* an O vacancy with added N near the interface of amorphous HfO2 on amorphous In2O3, 2.0 Å into the amorphous HfO2 from interface 1: TASK (remark: one site in one model; includes a wider rearrangement of the stack; the same calculation in HSE06 missed its lab check) trap energy ET − EV for the +1/-1 transition, with respect to the a-In2O3 valence band 1.56 eV